{"formula": "Hf7Re(P2O7)8", "sg": "P1, triclinic", "xc": "DFT (r2SCAN)", "remark": "the magnetic order is undecided", "total magnetic moment per atom [μB per atom]": 0.0}
{"formula": "Ag2BeGeS4", "sg": "I-4, tetragonal", "xc": "r²SCANh", "calculated direct band gap [eV]": 2.68, "density ρ [g cm⁻³]": 4.48, "signed distance to the hull of all other phases (positive above) [meV atom⁻¹]": -8}
{"formula": "Rb2MgWO2(AsO4)2", "sg": "P1, triclinic", "xc": "hybrid DFT (HSE06)", "calculated direct band gap [eV]": 4.73}
{"formula": "CdZn2O3", "sg": "Cc, monoclinic", "xc": "DFT (r2SCAN)", "volume per atom [Å3/atom]": 13}
{"formula": "MnNiRhSn", "sg": "F-43m", "xc": "DFT (r2SCAN)", "total magnetic moment per atom [μB per atom]": 1.2, "experiment": "MnNiRhSn (L2_1 Heusler, Fm-3m): saturation moment per atom = 1.01 μB"}
{"formula": "Nb7B6C3", "sg": "Cmmm, orthorhombic", "case": "(010) slab", "xc": "DFT (r2SCAN)", "remark": "on the second side of (010), O next to Nb, H to C and Nb", "DFT-r2SCAN reaction barrier for H2O dissociation from the adsorbed molecular precursor [eV]": 0.51, "H2O dissociation TS energy (r2SCAN) [eV]": -0.297}
{"formula": "Cu2GaAlTe4", "sg": "I-4, tetragonal", "xc": "the study of doping limits (r²SCAN, against HSE06's band edges)", "n-type dopability limit below the conduction-band minimum (CBM) [eV]": 0.76, "p-type doping limit above the VBM [eV]": -0.32, "lower of the two doping limits, each measured into the gap from its band edge [eV]": -0.32}
{"formula": "InPaO4", "sg": "I41/amd", "xc": "hybrid DFT (HSE06)", "calculated band gap E_g [eV]": 3.9}